Computed values

When rhombohedral Zn2Cu7Ca3 (R-3m) is calculated with r²SCAN, the calculated band gap is 0.00 eV.
We ran GGA-PBEsol on monoclinic Cd3PbS4 (Cm) and found that its calculated E_g^dir is 1.848 eV.
When the P_Se defect (site 1 of 2) in monoclinic NbSe2Br2 (C2/m) (1 in 20) is calculated with SevenNet-0+D3(BJ) (machine-learned potential), the substitution energy is 0.50 eV.
We ran GGA-PBEsol on monoclinic Zn2AgCu3Si2S8 (C2) and found that its longitudinal sound velocity v_l (polycrystalline) is 5.540 km s⁻¹, its v_t (polycrystal) is 2.784 km s⁻¹ and its θ_D from the mean sound velocity is 353.5 K.
We ran HISS on the (100) surface of Hf3Al2 (P42/mnm) (11.2 Å film) and found that its work function φ is 3.88 eV.
When a (100)-oriented orthorhombic ZnCo2Y2 surface (Immm) (8.1 Å film) is calculated with HISS, the calculated band gap is 0.00 eV.
When Mn2FeTaO6 (R3) is calculated with r2SCAN0, the calculated widest DOS gap near the Fermi level E_F is 3.784 eV, the calculated E_gap (HOMO-LUMO) is 3.784 eV and the largest local magnetic moment (spin contribution) is 4.389 μB.
When a (110)-oriented tetragonal Ni2Co5Fe2Si surface (P4/mmm) (5.2 Å film) is calculated with PET-OMat-S (machine-learned potential), the specific surface energy is 2.26 J/m2.